HSE gives RbAlMo2O8 (rubidium aluminum molybdate) (#147) a computed least direct gap of 5.60 eV. r²SCAN predicts that Na3CoFeO5 (#5) has a density of 3.24 g/cm³, an energy above competing phases of 162 meV/atom and a cohesive energy of 4.16 eV/atom. r²SCAN gives GdPdSi (#62) a volume of 19.2 Å³ per atom. GGA-PBE gives AgNiF6 (#2) a density of 4.38 g/cm³, an energy above competing phases of -24 meV/atom, a cohesive energy of 3.11 eV/atom and a states at Fermi level of 0.40 per eV per atom.